With DFT (r2SCAN), we obtain for BaScIn [P4/nmm, No. 129] a shortest Sc–In bond length of 2.99 angstrom and a shortest Ba–In bond length of 3.63 angstrom.

With DFT (r2SCAN), we obtain for Ta3CP [Cmcm, No. 63] a shortest Ta–C bond length of 2.12 angstrom and a shortest Ta–P bond length of 2.48 angstrom.

With r²SCAN+rVV10, we obtain for C12H14ClN5O2S [P-1] a shortest C–S bond length of 1.67 angstrom and a shortest C–Cl bond length of 1.75 angstrom.

With DFT (r2SCAN), we obtain for LaY4Ag5 [P4/mmm, No. 123] a shortest Y–Ag bond length of 3.09 angstrom and a shortest La–Ag bond length of 3.34 angstrom.

With r²SCAN+rVV10, we obtain for Zr3PTe3 [P21/m, No. 11] a shortest Zr–P bond length of 2.56 angstrom and a shortest Zr–Te bond length of 2.87 angstrom.

Calculations on C8H3ClO3 [P-1, No. 2] with r²SCAN+rVV10 yield a shortest C–H bond length of 1.08 angstrom, a shortest C–O bond length of 1.19 angstrom, a nearest-neighbour C–C distance of 1.38 angstrom and a shortest C–Cl bond length of 1.72 angstrom.

With DFT (r2SCAN), we obtain for Hf4Zr2In3N3 [C2/c, No. 15] a shortest Hf–N bond length of 2.23 angstrom, a shortest Zr–N bond length of 2.28 angstrom and a shortest Hf–In bond length of 3.09 angstrom.

Calculations on Cs3Co2F9 [C2/c, No. 15] with r²SCAN+U yield a shortest Co–F bond length of 1.83 angstrom and a shortest Cs–F bond length of 3.07 angstrom.

With r²SCAN+rVV10, we obtain for K2MnZr3S8 [R3m] a shortest Mn–S bond length of 2.55 angstrom, a shortest Zr–S bond length of 2.56 angstrom and a shortest K–S bond length of 2.92 angstrom.

Calculations on CsKNaI3 [P21/m, No. 11] with r²SCAN+rVV10 yield a shortest Na–I bond length of 3.05 angstrom, a shortest K–I bond length of 3.42 angstrom and a shortest Cs–I bond length of 3.83 angstrom.

Calculations on Y8Au3Te4Se [R-3m, No. 166] with r²SCAN+rVV10 yield a shortest Y–Au bond length of 2.91 angstrom, a shortest Y–Se bond length of 2.94 angstrom and a shortest Y–Te bond length of 3.09 angstrom.

Calculations on C16H12FIO2S [P-1, No. 2] with r²SCAN+rVV10 yield a shortest C–H bond length of 1.08 angstrom, a shortest C–F bond length of 1.35 angstrom, a shortest C–O bond length of 1.36 angstrom, a nearest-neighbour C–C distance of 1.37 angstrom, a shortest O–S bond length of 1.49 angstrom and a shortest C–I bond length of 2.11 angstrom.

With DFT (r2SCAN), we obtain for Mg2Cu2AgZn5 [P4/mbm, No. 127] a shortest Cu–Zn bond length of 2.43 angstrom, a shortest Mg–Cu bond length of 2.55 angstrom and a shortest Ag–Zn bond length of 2.77 angstrom.

With r²SCAN+U, we obtain for BaSnVF6 [P1, No. 1] a shortest V–F bond length of 2.03 angstrom, a shortest Sn–F bond length of 2.15 angstrom and a shortest Ba–F bond length of 2.61 angstrom.

Calculations on Au5In4Ge [P1] with DFT (r2SCAN) yield a shortest Au–Ge bond length of 2.56 angstrom and a shortest Au–In bond length of 2.77 angstrom.

Calculations on Ca2CoGa4Ge2 [I4/mmm] with DFT (r2SCAN) yield a shortest Co–Ga bond length of 2.45 angstrom, a shortest Ga–Ge bond length of 2.74 angstrom and a shortest Ca–Ge bond length of 2.99 angstrom.